| Crystal | Case | Theory | d_avg(Cd–OH₂) [Å] | Average number of hydrogen bonds donated to outer-sphere water molecules | avg. no. of H-bonds accepted from outer H₂O |
|---|---|---|---|---|---|
| aqueous [Cd(H2O)7]²⁺ | capped trigonal prismatic, singlet | B3LYP-D4/C-PCM with 12 explicit outer waters | 2.422 | 13.5 | 3.5 |